Simulation summary

With harmonic transition-state theory on rev-vdW-DF2, we obtain for the reaction MoOCl4* → MoOCl3* + Cl* on Mo(321) precovered with 7.2 Cl per nm² (1.11 nm² cell) (remark: this method missed its lab check on clean surfaces' barriers; the saddle has no imaginary mode on a rigid slab; the layer rearranges into a higher form than its reference, and a lower one may exist; any barrier to entering the layer is left out; may be too fast, as any rise to the separated fragments isn't counted) a log10 of the probability of reaction per impinging gas molecule at 300 °C, provided the layer does not block it of 0.0. Calculations on the reaction Ru(dmbd)(CO)3* → Ru(dmbd)(CO)2* + CO* on Ru(0001) precovered with 3.8 CO per nm² (1.59 nm² cell, dmbd: 2,3-dimethylbutadiene) with harmonic transition-state theory on r2SCAN+rVV10//rev-vdW-DF2 (remark: the same calculation in rev-vdW-DF2 missed its lab check on clean surfaces' barriers; may be too fast, as any rise to the separated fragments isn't counted) yield a log10 of the probability of reaction per impinging gas molecule at 300 °C, provided the layer does not block it of 0.0. With harmonic transition-state theory on rev-vdW-DF2, we obtain for the reaction CH3CH(CH3)OH* → CH3CH(CH2)OH* + H* on Rh(111) precovered with 3.0 CH2CHCH2 per nm² (1.01 nm² cell) (remark: this method missed its lab check on clean surfaces' barriers; any barrier to entering the layer is left out; may be too fast, as any rise to the separated fragments isn't counted) a log10 of the probability of reaction per impinging gas molecule at 300 °C, provided the layer does not block it of -4.6.